diamond cubic Si, H(i)–Pt(Si), charge 0, spin 1/2, about Cs symmetry, nucleus: Pt with 1 H at 1.62 Å and 4 Si at 2.37 to 2.38 Å, part of the defect and with the most spin; PBEsol on HSE06 geometries (remark: transition-metal guests' couplings missed their lab check; the orbital term is left out, and may be large); b(¹⁹⁵Pt) (A∥ = a_iso + 2b): 202 MHz